Simulation summary

the Sr$_2$BeSi$_2$O$_7$(201) surface (P$\bar{4}$2$_1$m) (against: Si) was studied in band alignment in DD-RSH-CAM (as a correction to r²SCAN) (remark: about 1.1 eV more on a face of like energy), where its barrier for electrons from silicon by DD-RSH-CAM equals 3.92 eV.